Computed values

| Compound | Space group | Case | Functional | Remark | Result |
|---|---|---|---|---|---|
| reactant complex of the gas-phase reaction Ru(C2H5)Cp(CO) + SiF(OH)(OSiH3)2 → RuH(OSiF(OSiH3)2)(C2H5)Cp(CO) | - | singlet; second reactant: a molecular model of a silanol beside a fluoride; surface modeled: silica | PW6B95-D3(BJ)//ωB97X-D3(BJ) | not checked against measurements | ΔH(298 K) relative to separated reactants -41.9 kJ mol⁻¹ |
| bare NiO(100) surface | - | etch step *Ni + *OH + HBr(g) → *Ni-Br + H2O(g) (HBr turning OH into H2O; once the site has reacted with 1 HBr), 1.38 nm² supercell | RPBE//r2SCAN+rVV10 | not checked against measurements; no Hubbard U | adsorption energy of the reactant in the initial state, negative when bound -0.07 eV; reaction energy at infinite separation of both reactants and products -0.62 eV; reaction energy before product desorption, relative to the separated reactants 0.06 eV |
| Ga | Cmcm | r2SCAN structure, axes a < c < b | LAK + Boltzmann transport with a constant relaxation time | the same calculation in r2SCAN missed its lab check on Hall coefficients for a constant mean free path; the lattice has imaginary phonons at 295 K in one or more functionals; the mean Hall coefficient's sign depends on the scattering that is assumed | low-field Hall coefficient R0 for H ∥ a at T = 295 K 0.077 ×10⁻¹⁰ m³/C; initial slope dρ_H/dB of the ordinary Hall resistivity for B ∥ b at 295 K (negative if electron-like) 0.301 ×10⁻¹⁰ m³/C; ordinary weak-field Hall coefficient at 295 K with the field along the c axis (negative for electron-like carriers) 0.133 ×10⁻¹⁰ m³/C; orientationally averaged weak-field ordinary Hall coefficient at 295 K 0.170 ×10⁻¹⁰ m³/C |
| CHOH on Cl-precovered Mo(110) (8.9 Cl/nm²) | - | supercell area of 1.12 nm² | rev-vdW-DF2 | this method missed its lab check on clean surfaces; an adsorbed state may be short-lived | coverage-induced change in adsorption energy from the clean surface (positive if weaker) 1.25 eV |
| a-SiO₂ with a surface OH coverage of 4.1 per nm² | - | H2 adsorbed on a full inhibitor layer of butylphosphonic acid (bound by BuPO3H2 + OH* → PC4H10O3* + H2O; 3.4 per nm²), 1.45 nm² surface unit cell, gas-phase pressure of 10 Pa | transition-state theory on optB88-vdW//r2SCAN+rVV10 | r2SCAN+rVV10 missed its lab check on layers' densities and losses; one patch of a glass that a learned potential made; the slab has a lower form | log10 θeq of the intact molecule at 250 °C, neglecting reactions -7.2 |
| gaseous MnI(CO) | - | name: carbonyliodomanganese | B2GP-PLYP-D3(BJ)//ωB97X-D3(BJ) | not checked against measurements; spin-contaminated | ionization energy without geometry relaxation 7.19 eV; adiabatic IE 6.71 eV; adiabatic electron affinity (AEA) 1.19 eV |
| wurtzite Al0.75Sc0.25N with Gd on 16.7% of the cation sites | - | stress-free, one quasi-random Al28Sc12Gd8N48 cell, single domain | LDA | the same calculation in r2SCAN+rVV10 missed its lab check | d33 30.9 pm/V; d31 -12.1 pm/V; d15 -4.2 pm/V; d33,f piezo coefficient of a clamped thin film (c-axis direction) 14.02 pm/V |
| SiH₃I(a) → SiH₃(a) + I(a) on the Cu(111) facet | - | - | r2SCAN+rVV10//rev-vdW-DF2 | the same calculation in rev-vdW-DF2 missed its lab check | activation energy (Ea) relative to the adsorbed reactant state 0.04 eV; transition-state level on the energy profile, with the gas-phase reactant as zero -1.07 eV |
| TaH₂F + F⁺ + 2e⁻ channel in the electron ionization of gas-phase TaH₂F₂ | - | - | CCSD(T)//ωB97X-D3(BJ) | not checked against measurements | thermochemical threshold at 0 K 24.00 eV |
| Ag substituting for Ni at the Σ3 (112)[1-10] symmetric tilt grain boundary in CsCl-type NiAl | - | most stable site, one solute atom per 0.80 nm² | r2SCAN | - | smallest Ag-Al spacing around the Ag solute 2.54 angstrom; smallest Ag-Ni spacing around the Ag solute 2.56 angstrom; V_Voronoi of the Ag solute 13.3 Å³ |
| S adatom on β-Si₃N₄(0001) bearing 6.0 NH₂ and 6.0 NH groups per nm² | - | coverage 0.67 per nm², reacted: NSH2 (with NH2 from the surface, on Si) | RPBE-D3//r2SCAN+rVV10 | not checked against measurements; other products may be lower | adsorption energy with surface reaction, referenced to the gas-phase molecule (exothermic negative) -2.14 eV |
| hydroxylated α-Al2O3(0001), with 15.3 bridging OH per nm², after replacing 10.2 OH per nm² by F | - | 1.37 nm² cell | r2SCAN+rVV10 | from a provisional projection | ICOHP(F-Al), mean for added F bonded to 2 Al -5.09 eV; mean BO(F–Al) by ICOBI, added F bonded to 2 Al 0.36 |
| an O vacancy in amorphous InGaZnO4 | - | 168-atom sample no. 5 | DD-PBE0 | a learned potential made the glass; not checked against measurements; corrected for the glass's own relaxation | (+2/0) charge transition level below the conduction band minimum, between the most stable site of each charge state 0.22 eV |
| pair of neutral Be and Hf atoms in vacuum | - | lowest state found, referenced to the free atoms | scalar-relativistic MP2 | not checked against measurements; lacks spin-orbit coupling, which matters here | interaction energy at a separation of 0.7 Å 154.3 eV; interaction energy at a separation of 0.8 Å 94.51 eV; interaction energy at a separation of 0.9 Å 58.20 eV; interaction energy at a separation of 1 Å 35.99 eV; interaction energy at a separation of 1.1 Å 22.52 eV; interaction energy at a separation of 1.2 Å 14.39 eV |
| MeSO3H adsorbed on Si(100)-(2×1), with one OH and one H on each dimer, and every OH on the same side of the row | - | molecular adsorption, coverage 0.85 nm⁻² | ωB97M-V//r2SCAN+rVV10 | not checked against measurements; at best metastable, as a reacted form is lower in r2SCAN+rVV10 | adsorption energy, defined as E(adsorbate/surface) − E(surface) − E(free adsorbate) -0.95 eV |
| 2H-WS2 (P63/mmc) with Ta on 12.5% of the W sites (2.3×10²¹ cm⁻³) | - | bulk layered crystal, periodic array of neutral dopants, at the undoped r2SCAN+rVV10 lattice, no spin-orbit coupling | r2SCAN on r2SCAN+rVV10 geometries | not checked against measurements | energy of the conduction valley at 0.25 of the way from K to H relative to the band edge (undoped host) 0.168 eV |